## ScHf2N (P63/mmc)
r²SCAN results
theoretical density: 10.02 g cm⁻³
energy above the convex hull of competing phases: 56 meV atom⁻¹
cohesive energy (E_coh): 6.43 eV/atom
D(E_F): 0.40 per eV per atom

## SrW2O7 (Cmc21)
r²SCAN results
theoretical density: 6.90 g cm⁻³
energy above the convex hull of competing phases: 84 meV atom⁻¹
cohesive energy (E_coh): 6.34 eV/atom

## La5Al5ThZr4O25 (P-1), non-spin-polarized
r²SCAN results
theoretical density: 6.52 g cm⁻³
cohesive energy (E_coh): 7.05 eV/atom

## Zr2CoRh5 (P4/mmm)
r²SCAN results
theoretical density: 10.49 g cm⁻³
energy above the convex hull of competing phases: 27 meV atom⁻¹
cohesive energy (E_coh): 6.06 eV/atom
D(E_F): 0.63 per eV per atom